Computed values

compound; space group; functional; result
AlRhRuTa; No. 119; DFT (PBEsol); "elastic stiffness coefficient c13 204.1 GPa; elastic stiffness coefficient c33 329.3 GPa; elastic stiffness coefficient c44 115.5 GPa; Drude plasma energy ħω_p averaged over directions 4.473 eV; in-plane Drude plasma frequency 1.693 eV; unscreened plasma frequency along c 7.368 eV"
Ru2GeZn; P4/mmm; DFT (PBEsol); "elastic stiffness coefficient c13 163.2 GPa; elastic stiffness coefficient c33 300.4 GPa; elastic stiffness coefficient c44 110.3 GPa; Drude plasma energy ħω_p averaged over directions 6.859 eV; in-plane Drude plasma frequency 6.970 eV; unscreened plasma frequency along c 6.630 eV"
Mg2Y; I4/mmm; DFT (r2SCAN); "elastic stiffness coefficient c13 38.94 GPa; elastic stiffness coefficient c33 51.17 GPa; elastic stiffness coefficient c44 45.28 GPa; polycrystalline Poisson's ratio ν (Hill average) 0.273; speed of sound (longitudinal, polycrystalline) 4.926 km s⁻¹; v_t (polycrystal) 2.753 km s⁻¹"
ZrPtPdZn; I-4m2; DFT (PBEsol); "elastic stiffness coefficient c13 161.9 GPa; elastic stiffness coefficient c33 263.8 GPa; elastic stiffness coefficient c44 67.94 GPa; Drude plasma energy ħω_p averaged over directions 2.101 eV; in-plane Drude plasma frequency 2.453 eV; ⟨ρλ⟩ (orientational average) 43.29 10⁻¹⁶ Ω m²"
Al2PAs; R3m; DFT (PBEsol); "elastic stiffness coefficient c13 42.12 GPa; elastic stiffness coefficient c33 153.4 GPa; elastic stiffness coefficient c44 37.62 GPa; polycrystalline Poisson's ratio ν (Hill average) 0.272; hardness (Vickers, empirical estimate) 6.449 GPa; speed of sound (longitudinal, polycrystalline) 6.661 km s⁻¹"
Cd₅SeTe₄; No. 160; DFT (PBEsol); "elastic stiffness coefficient c13 29.47 GPa; elastic stiffness coefficient c33 69.71 GPa; elastic stiffness coefficient c44 12.36 GPa; polycrystalline Poisson's ratio ν (Hill average) 0.350; speed of sound (longitudinal, polycrystalline) 3.263 km s⁻¹; v_t (polycrystal) 1.568 km s⁻¹"
YScCuAg; P4mm; DFT (PBEsol); "elastic stiffness coefficient c13 66.04 GPa; elastic stiffness coefficient c33 130.6 GPa; elastic stiffness coefficient c44 39.93 GPa; Drude plasma energy ħω_p averaged over directions 4.133 eV; in-plane Drude plasma frequency 4.547 eV; unscreened plasma frequency along c 3.147 eV"
MoPd3; I4/mmm; hybrid DFT (HSE06); "elastic stiffness coefficient c13 180.5 GPa; elastic stiffness coefficient c33 327.2 GPa; elastic stiffness coefficient c44 128.7 GPa; polycrystalline Poisson's ratio ν (Hill average) 0.316; speed of sound (longitudinal, polycrystalline) 5.577 km s⁻¹; v_t (polycrystal) 2.890 km s⁻¹"